crystal	space group	system	functional	remark	result
FeCo5	P4/mmm	(110) surface, 3.5 Å film	vdW-DF-C09	-	density of states within about 0.2 eV of the Fermi level 1.372 states/eV per atom; spin polarisation near the Fermi level -70.14 %; largest spin moment on one atom 2.891 μB
Sc$_4$AsTe$_3$	I4/mmm	(1 0 0) face, 8.5 Å film	HSEsol	doubtful	density of states within about 0.2 eV of the Fermi level 0.483 states/eV per atom
NiSe$_2$	P-3m1	ultrathin sheet, 3 layers	optB86b-vdW	-	density of states within about 0.2 eV of the Fermi level 0.543 states/eV per atom
CaRhBi	Pnma	(100) surface, 10.9 Å film	DFT-PBEsol	-	density of states within about 0.2 eV of the Fermi level 0.491 states/eV per atom
In$_4$AuSb	R-3m	-	r2SCAN+SOC	-	density of states within about 0.2 eV of the Fermi level 0.397 states/eV per atom
Ni$_7$Nb$_6$	R-3m	(10-11) face, 4.1 Å film	DFT (r2SCAN)	-	density of states within about 0.2 eV of the Fermi level 1.209 states/eV per atom
GaZn$_2$Y$_3$	-	(110)-oriented film, about 8 Å thick, with Sn for the outermost Ga	DFT (LDA)	-	density of states within about 0.2 eV of the Fermi level 0.812 states/eV per atom
Cu$_3$Pd	-	(100)-oriented film, about 7 Å thick, with Li for the outermost Cu	DFT (LDA)	-	density of states within about 0.2 eV of the Fermi level 0.393 states/eV per atom
RhIr$_2$Fe	I4/mmm	(1 0 0) face, 7.6 Å film	DFT (r2SCAN)	-	density of states within about 0.2 eV of the Fermi level 0.958 states/eV per atom; spin polarisation near the Fermi level -10.41 %; largest spin moment on one atom 3.374 μB
GaNb$_2$C	R-3m	(11-20) face, 7.8 Å film	hybrid DFT (HSE06)	-	density of states within about 0.2 eV of the Fermi level 0.504 states/eV per atom
ZrPdNiSn	F-43m	(110) surface, 9.1 Å film	DFT (LDA)	-	density of states within about 0.2 eV of the Fermi level 0.728 states/eV per atom
GaTi$_3$	-	(111)-oriented film, about 9 Å thick	DFT-PBEsol	-	density of states within about 0.2 eV of the Fermi level 1.522 states/eV per atom